Simulation summary

| compound | symmetry | case | functional | remark | IP [eV] | lab value |
|---|---|---|---|---|---|---|
| HgI2 | I41/amd | sheet, 1 layer | rVV10 | - | 6.4 | - |
| RbCu2I3 | Pnma | (100) surface, 13.9 Å film | SCAN+rVV10 | - | 4.6 | - |
| ordered Mg0.25Cd0.75S0.5Se0.5(11-20) | R3m, no. 160 | d_slab = 10.5 Å | DFT-HSE06 | - | 6.4 | - |
| ordered ZrS0.5Se1.5 | Pmn2_1, no. 31 | sheet, 2-layer | r2SCAN+rVV10 | doubtful | 6.0 | - |
| ordered MoS1.5Te0.5 | C2/m, no. 12 | sheet, 3-layer | r2SCAN+D3(BJ) | doubtful | 4.5 | - |
| ordered Ga0.6Al0.4P0.6Sb0.4(11-20) | R3m, no. 160 | d_slab = 8.1 Å | DFT-r2SCAN | - | 5.2 | - |
| Mg2TaN3(100) | Cmc2_1, no. 36 | d_slab = 15.2 Å | rev-vdW-DF2 | - | 4.9 | - |
| Rb3AuSn4 | Pmmn | (001) surface, 13.1 Å film | DFT-HSE06 | - | 3.1 | - |
| Al2BP3 | Imm2 | (100) surface, 5.4 Å film | DFT-HSE06 | - | 5.9 | - |
| MgPbSe2 | C2/m | (100) surface, 10.1 Å film | DFT-r2SCAN | - | 4.1 | - |
| YS2(001) | P2_1/c, no. 14 | d_slab = 15.4 Å | DFT (LDA) | - | 5.4 | - |
| SrTa2O6(010) | C2/m, no. 12 | d_slab = 7.7 Å | DFT-HSE06 | - | 7.4 | - |
| YbBr2 | Pnnm | (110) surface, 9.3 Å film | r2SCAN+D4 | 4f levels left out | 7.6 | - |
| InClBr2 | P1, no. 1 | sheet, 1L | r2SCAN+D3(BJ) | - | 7.8 | - |
| InAl2P2As(100) | I-4m2, no. 119 | d_slab = 4.0 Å | HISS | - | 6.3 | - |
| fluorite CaF2(311) | - | d_slab = 11.4 Å | HISS | - | 9.6 | CaF2 (Fm-3m): ionisation energy = 11.96 eV (printed as work function, Fermi energy plus half the gap) |